Computed values

[LDA] YAu₂Si₂ [#139], in the YCu₂Si₂ lattice: D(E) averaged from about 0.2 eV below to about 0.2 eV above EF = 0.189 states/eV per atom
[LDA] A15 Mo3Al [Pm-3n]: D(E) averaged from about 0.2 eV below to about 0.2 eV above EF = 0.436 states/eV per atom
[HSE06+D3(BJ)] 2H-TaS₂, +1.5% axial strain in the [1-100] direction: D(E) averaged from about 0.2 eV below to about 0.2 eV above EF = 0.607 states/eV per atom, energy relative to the unstrained structure = 2.416 meV per atom, uniaxial stress (tension positive) = 3.016 GPa
[LDA (VWN)] LaAuGe [#187]: D(E) averaged from about 0.2 eV below to about 0.2 eV above EF = 0.702 states/eV per atom, mean Fermi velocity ⟨vF⟩ = 3.101 10⁵ m/s
[LDA] Cu₃Ni₄Ge₂ [#164]: D(E) averaged from about 0.2 eV below to about 0.2 eV above EF = 0.567 states/eV per atom
[PBEsol+SOC] V6AlGa [Pm-3], on the lattice of V6AlSn: D(E) averaged from about 0.2 eV below to about 0.2 eV above EF = 1.815 states/eV per atom, maximum local spin moment = 0.272 Bohr magnetons, maximum on-site orbital magnetic moment (absolute value) = 0.005 Bohr magnetons
[MS0] ScTi₂PdN [#140]: D(E) averaged from about 0.2 eV below to about 0.2 eV above EF = 0.448 states/eV per atom
[optB88-vdW] LaPd₂Ga [#166]: D(E) averaged from about 0.2 eV below to about 0.2 eV above EF = 0.537 states/eV per atom, mean Fermi velocity ⟨vF⟩ = 5.580 10⁵ m/s
[GGA-PBEsol] Ta₃Ga [#59]: D(E) averaged from about 0.2 eV below to about 0.2 eV above EF = 0.799 states/eV per atom
[r²SCAN] Mg4LaCd [P4/mmm] (remark: doubtful): D(E) averaged from about 0.2 eV below to about 0.2 eV above EF = 0.425 states/eV per atom
[GGA-PBEsol] La₂PdCuGe₂ [#187]: D(E) averaged from about 0.2 eV below to about 0.2 eV above EF = 0.653 states/eV per atom, G_VRH = 36.09 GPa, E_VRH = 95.27 GPa, elastic stiffness constant C11 = 157.2 GPa, elastic stiffness constant C12 = 84.81 GPa, elastic stiffness constant C13 = 61.04 GPa
[HSE03] ScZr₃Al₂ [#115]: D(E) averaged from about 0.2 eV below to about 0.2 eV above EF = 0.623 states/eV per atom
[HLE17] SbO₂At [#63]: D(E) averaged from about 0.2 eV below to about 0.2 eV above EF = 0.595 states/eV per atom
[GGA-PBEsol] Nb₂Mo [#63]: D(E) averaged from about 0.2 eV below to about 0.2 eV above EF = 0.808 states/eV per atom
[v2-sregTM] RuPt₂Al₄ [#166], -2% axial strain in the [0001] direction: D(E) averaged from about 0.2 eV below to about 0.2 eV above EF = 0.277 states/eV per atom
[HSE] MgSc3Co2 [P4/mmm] (remark: doubtful): D(E) averaged from about 0.2 eV below to about 0.2 eV above EF = 0.362 states/eV per atom, spin polarisation in the vicinity of the Fermi level = 68.44 %